Computed values

Bi2TbO4Cl (P4/mmm, #123) by DFT (r2SCAN) => absolute value of eQV_zz/h at the oxygen nucleus 4.14 MHz, O NQR frequency ν_NQR (highest line) 1.10 MHz, electric field gradient Vzz at Cl 0.45 ×10²¹ V/m², quadrupole asymmetry parameter for chlorine 0.00, absolute value of eQV_zz/h at the chlorine nucleus 0.884 MHz, Cl NQR frequency ν_NQR (highest line) 0.442 MHz
Na5LiBr6 (C2/m) by r2SCAN with spin–orbit coupling => spin-splitting energy ΔE (VB) 0.00 meV, coefficient α of the SOC-induced valence-band spin splitting 0.00 eV Å, energy separation of the spin-split conduction bands 0.00 meV, coefficient α of the linear-in-k spin splitting in the conduction band 0.00 eV Å
Ga3Fe5Si2 (Cmcm, #63) by DFT (r2SCAN) => enthalpy of formation -0.13 eV per atom
LaBa4Se5 (I4/mmm, #139) by r2SCAN+rVV10 (remark: metallic, and in good metals electrons carry most of the heat) => K/G 1.79, longitudinal sound velocity vL 3.90 km/s, transverse speed of sound 2.21 km/s, average sound velocity 2.45 km/s, θD 225 K, κL,min 0.44 W m⁻¹ K⁻¹
C13H12S2 (P21212, #18) by r2SCAN+rVV10 => pressure coefficient of the band gap dE_g/dP -99.8 meV/GPa, calculated dE_g/d ln V 1.15 eV, calculated aV (lowest direct gap) 0.95 eV, inverse volume compressibility 11.5 GPa
LuCr2Si2 (I4/mmm) by DFT (r2SCAN) => elastic tensor component C11 155 GPa, elastic tensor component C12 84.2 GPa, elastic tensor component C13 58.6 GPa, elastic tensor component C33 234 GPa, elastic tensor component C44 85.8 GPa, elastic tensor component C66 72.4 GPa
Zr5SrN7 (Cmcm, #63) by DFT (r2SCAN) => elastic tensor component C44 113 GPa, elastic tensor component C55 90.0 GPa, elastic tensor component C66 135 GPa
AuMgF6 (R-3, #148) by DFT (r2SCAN) => calculated minimum direct energy gap 1.09 eV, calculated E_gap with SO coupling 1.03 eV
NaCsO (P4/nmm, #129) by hybrid DFT (HSE06) => calculated minimum direct energy gap 3.55 eV, calculated E_gap with SO coupling 3.50 eV
Pt3Rh2V3 (Immm, #71) by DFT (r2SCAN) => maximum local spin magnetic moment μ_spin within a sphere 1.63 Bohr magnetons
Cr2SiB2 (Cmmm, #65) by DFT (r2SCAN) (remark: metallic, and in good metals electrons carry most of the heat) => electronic thermal conductivity at 300 K from the Wiedemann–Franz law (PBEsol) 48 W m⁻¹ K⁻¹, K/G 1.72, longitudinal sound velocity vL 9.40 km/s, transverse speed of sound 5.38 km/s, average sound velocity 5.97 km/s, θD 863 K, κL,min 2.6 W m⁻¹ K⁻¹
MnGeF6 (Fm-3m) by r2SCAN+U => cell volume per atom 14.8 Å³ per atom